formula; symmetry; system; experiment; functional; remark; result
NiAs-type BaO; P63/mmc, no. 194; -3% isotropic strain within the (10-10) plane; unstrained BaO (phase not stated): electron mass = 0.86 m_e (500 to 700 K, polaron, Hall mobility); LDA; -; conduction-band effective mass 0.50 m0
cubic MgIrLi2; F-43m, no. 216; -; -; r2SCAN; -; incompressibility 68 GPa
rhombohedral ordered Cd0.75Hg0.25S; R3m, no. 160; +3% isotropic strain within the (11-20) plane; -; Stillinger-Weber (force field); -; "E_strain 17.44 meV atom⁻¹; avg. in-plane stress (+ = tension) 3.628 GPa"
rhombohedral CaMnCl6; R-3, no. 148; -; -; PBEsol+U+SOC; -; "maximum local spin moment 3.376 μB; maximum absolute local orbital moment 0.001 μB"
wurtzite InSb; -; -; InSb (zincblende, F-43m): shear modulus = 24.2 GPa (isotropic polycrystal average), Young's modulus = 61.9 GPa (isotropic polycrystal average); PBEsol; -; "Hill shear modulus 19.84 GPa; polycrystalline Young's modulus (Hill) 51.52 GPa; elastic stiffness constant C11 71.20 GPa; elastic stiffness constant C12 31.44 GPa; elastic stiffness constant C13 23.60 GPa; elastic stiffness constant C33 83.49 GPa"
cubic perovskite KOsO3; -; -; -; PET-OMat-S (machine-learned potential); -; "longitudinal sound velocity vl (polycrystalline) 6.367 km s⁻¹; S-wave velocity of the polycrystalline material 3.527 km s⁻¹; θD from the mean sound velocity 509.2 K"
orthorhombic Ag3PtCu2Al10; Amm2, no. 38; -; -; r2SCAN; -; "cell length a 5.593 Å; lattice parameter b 5.583 Å; length of lattice vector c 15.71 Å; density ρ 6.199 g/cc; avg. NN distance rNN 2.685 Å"
orthorhombic Pt3Rh2Al; Cmmm, no. 65; same cell size and shape as Pt3Cu2Al; -; r2SCAN; -; theoretical VBM–CBM gap 0.0 eV
Fe2Pd7; Fmmm; spins ferromagnetic; -; PBEsol; -; volume per atom 14 Å³/atom
Sr2CuO2I; R-3m; -; -; sX-LDA; -; theoretical minimum direct band gap 3.684 eV
rhombohedral Zr2RhCo; R-3m, no. 166; -; -; PET-OMat-S (machine-learned potential); -; incompressibility 150 GPa
orthorhombic IrAlO4; Pmmm, no. 47; Pmmm chemical order, 0% hetero-pairs; -; HSE06; -; magnetization M 0.1 μB per atom
orthorhombic PtCu3Al; Imm2, no. 44; -; -; MACE-MPA-0 (machine-learned potential); -; incompressibility 149 GPa
monoclinic HfSnPt2S8; C2/m, no. 12; -; -; LDA; -; theoretical VBM–CBM gap 0.0 eV
monoclinic Sc2GeO5; C2/c, no. 15; under uniaxial strain of -1% in the [010] direction; -; r2SCAN; -; static dielectric constant 11
monoclinic Ag2CdSnTeS2Se; Cm, no. 8; under uniaxial strain of +2.4% in the [010] direction, other dimensions fixed; -; PBEsol; -; "E_strain 3.157 meV atom⁻¹; uniaxial stress (tension positive) 1.664 GPa"
orthorhombic HHgOF; Pmn21, no. 31; -; -; RPA@r2SCAN; -; ΔEf -1.0 eV per atom
tetragonal NaAlSi; P4/nmm, no. 129; -; -; PBEsol+D3(BJ); -; electronic DOS in a window of about ±0.2 eV centered on the Fermi energy 0.151 states/eV per atom
monoclinic LaGdH2I4; C2/m, no. 12; -; -; PET-OMat-S+D3(BJ) (machine-learned potential); without LO-TO splitting; top zone-centre optical mode 941 cm-1
cubic TaPd7; Fm-3m, no. 225; -; -; SevenNet-0 (machine-learned potential); without LO-TO splitting; top zone-centre optical mode 196 cm-1
monoclinic BaSrPt2Ga3; Cm, no. 8; -; -; HSE06; doubtful: it includes the strain energy of another functional's geometry; ΔEf -0.8 eV per atom
monoclinic La4Ru4AlGa; C2, no. 5; -; -; AM05; -; electronic DOS in a window of about ±0.2 eV centered on the Fermi energy 0.516 states/eV per atom
Zn2Fe3Ge; R-3m; spins parallel; -; PBEsol; -; volume per atom 13 Å³/atom
MnC18N5H16O4; P-1; +3% uniaxial strain along [001]; -; LDA+U; -; maximum local spin moment 3.722 μB